compound, space group, system, functional, result
Hg3S2Se(010) surface, No. 36, t_film = 10.9 Å, DFT-HSE06, valence band maximum below the vacuum level 5.97 eV
ordered SnS0.8Se1.2, No. 156, "Sb(Sn) defect (site 4 of 5), 1 out of 15", r2SCAN+D3(BJ), substitution energy 1.02 eV
Zn3Hg3S4Se2, No. 25, "neutral S(Se) defect (next to 4 Hg), 24-atom host supercell", HISS, calculated largest eigenvalue gap in the neighborhood of the Fermi level 1.411 eV; calculated energy gap between occupied and unoccupied states 1.411 eV
spinel In2CdSe4, -, "neutral Cd(In) defect, vs. pure elements, 28 atoms/cell", r2SCAN+D4, formation energy 1.26 eV